First-principles data

r2SCAN meta-GGA predicts that a hole trapped by its own lattice distortion in Cu₂ZnGeSe₂S₂ [Pmn2₁] (remark: no self-trapped carrier was found) has a trapping energy of 0.00 eV.
r2SCAN+rVV10 gives a hole trapped by its own lattice distortion in thallium bismuth sulfide [R3̄m] (remark: no self-trapped carrier was found) a trapping energy of 0.00 eV.
r2SCAN meta-GGA predicts that a self-trapped electron in LaS2 [Pnma] (remark: no self-trapped carrier was found) has a trapping energy of 0.00 eV.
r2SCAN meta-GGA gives a small electron polaron in Sr₃SbBO₃ [P6₃/mmc] (remark: no self-trapped carrier was found) a trapping energy of 0.00 eV.
r2SCAN+rVV10 predicts that a self-trapped electron in InGa3As4 [P-43m] (remark: no self-trapped carrier was found) has a trapping energy of 0.00 eV.
r2SCAN meta-GGA gives a self-trapped electron in Ir2S3 [Pbcn] (remark: no self-trapped carrier was found) a trapping energy of 0.00 eV.
r2SCAN meta-GGA predicts that a small electron polaron in Bi₃ScO₆ [R3̄] has a trapping energy of 0.30 eV, an energy level below the conduction band minimum of 1.66 eV and a lattice distortion energy of 1.36 eV.
r2SCAN meta-GGA gives a self-trapped hole in Zn4V2O9 [P21] a trapping energy of 0.64 eV, an energy level above the valence band maximum of 1.66 eV and a lattice distortion energy of 1.02 eV.
r2SCAN meta-GGA predicts that a self-trapped electron in Ba8Al10O5(BO3)12 [P-1] has a trapping energy of 0.33 eV, an energy level below the conduction band minimum of 2.52 eV and a lattice distortion energy of 2.19 eV.
r2SCAN meta-GGA gives a small electron polaron in ZnAsF₅ [C2/c] a trapping energy of 2.05 eV, an energy level below the conduction band minimum of 4.38 eV, a lattice distortion energy of 2.33 eV and a hopping activation energy Ea of 0.24 eV.
r2SCAN meta-GGA predicts that a self-trapped hole in Ga7AlP8 [F-43m] (remark: no self-trapped carrier was found) has a trapping energy of 0.00 eV.
r2SCAN+rVV10 gives a small electron polaron in Ga₄AlSb₅ [R3m] (remark: no self-trapped carrier was found) a trapping energy of 0.00 eV.
r2SCAN meta-GGA gives a small electron polaron in Na₃SbO₃ [I4̄3m] (remark: the carrier may be free) a trapping energy of 0.51 eV, an energy level below the conduction band minimum of 1.26 eV and a lattice distortion energy of 0.75 eV.
r2SCAN+rVV10 predicts that a small electron polaron in CuIn₃P₂Te₂ [P4̄m2] (remark: no self-trapped carrier was found) has a trapping energy of 0.00 eV.
r2SCAN meta-GGA predicts that a self-trapped hole in In6MoO12 [R-3] has a trapping energy of 0.85 eV, an energy level above the valence band maximum of 2.11 eV, a lattice distortion energy of 1.26 eV and a hopping activation energy Ea of 0.16 eV.
r2SCAN meta-GGA predicts that a hole trapped by its own lattice distortion in Ba₃Ca₂Si₂N₆ [C2/c] has a trapping energy of 0.10 eV, an energy level above the valence band maximum of 0.50 eV and a lattice distortion energy of 0.40 eV.
r2SCAN meta-GGA predicts that a small electron polaron in PtSi₃As₂ [P1] (remark: no self-trapped carrier was found) has a trapping energy of 0.00 eV.
r2SCAN meta-GGA predicts that a hole trapped by its own lattice distortion in copper germanium selenide [Cc] (remark: no self-trapped carrier was found) has a trapping energy of 0.00 eV.
r2SCAN meta-GGA predicts that a small electron polaron in Ge₃SiO₈ [P3₂21] (remark: no self-trapped carrier was found) has a trapping energy of 0.00 eV.
r2SCAN meta-GGA gives a small electron polaron in ScInF₄ [C2/c] a trapping energy of 1.08 eV, an energy level below the conduction band minimum of 2.58 eV, a lattice distortion energy of 1.50 eV and a hopping activation energy Ea of 0.41 eV.
r2SCAN meta-GGA predicts that a hole trapped by its own lattice distortion in NaPrO₂ [I4₁/amd] has a trapping energy of 0.35 eV.
r2SCAN+rVV10 gives a hole trapped by its own lattice distortion in CaSn₂F₆ [P1̄] a trapping energy of 0.91 eV, an energy level above the valence band maximum of 2.36 eV, a lattice distortion energy of 1.45 eV and a hopping activation energy Ea of 0.49 eV.
r2SCAN+rVV10 gives a hole trapped by its own lattice distortion in C₂₀H₁₄N₂O₂ [P1̄] (remark: no self-trapped carrier was found) a trapping energy of 0.00 eV.
r2SCAN+rVV10 predicts that a small electron polaron in AgCuZnSnSe₄ [I4̄] (remark: no self-trapped carrier was found) has a trapping energy of 0.00 eV.
r2SCAN+rVV10 predicts that a hole trapped by its own lattice distortion in ScSbTe₃ [Pnma] (remark: no self-trapped carrier was found) has a trapping energy of 0.00 eV.
r2SCAN+rVV10 predicts that a self-trapped electron in PdGeO4 [C2/m] has a trapping energy of 0.22 eV, an energy level below the conduction band minimum of 0.95 eV, a lattice distortion energy of 0.73 eV and a hopping activation energy Ea of 0.22 eV.
r2SCAN+rVV10 gives a hole trapped by its own lattice distortion in NbSeCl₃ [P2/c] a trapping energy of 0.14 eV, an energy level above the valence band maximum of 0.55 eV, a lattice distortion energy of 0.41 eV and a hopping activation energy Ea of 0.08 eV.
r2SCAN meta-GGA gives a hole trapped by its own lattice distortion in Rb₂Bi₂(SeO₃)₃F₂ [Cm] a trapping energy of 0.72 eV, an energy level above the valence band maximum of 1.83 eV and a lattice distortion energy of 1.11 eV.
r2SCAN meta-GGA predicts that a hole trapped by its own lattice distortion in BiScO₄ [Cmmm] has a trapping energy of 0.08 eV, an energy level above the valence band maximum of 0.73 eV and a lattice distortion energy of 0.65 eV.
r2SCAN+rVV10 predicts that a self-trapped electron in Cd4TeSe2S [I-42m] (remark: no self-trapped carrier was found) has a trapping energy of 0.00 eV.
r2SCAN meta-GGA gives a small electron polaron in YBiO₃ [R3c] a trapping energy of 0.79 eV, an energy level below the conduction band minimum of 2.72 eV, a lattice distortion energy of 1.93 eV and a hopping activation energy Ea of 0.79 eV.
r2SCAN meta-GGA gives a hole trapped by its own lattice distortion in MgZn₂O₃ [Imm2] (remark: no self-trapped carrier was found) a trapping energy of 0.00 eV.